Calculated properties

crystal & symmetry & method & net moment [μB per atom] \\
\hline
Fe6PtPdNi2 & P4mm, no. 99 & HSEsol & 2.12 \\